| Compound | Symmetry | System | Functional | Substitution energy [eV] |
|---|---|---|---|---|
| Zr3InC | Cmcm, No. 63 | Sn_{In} defect, 1 in 6 | DFT-PBEsol | -0.79 |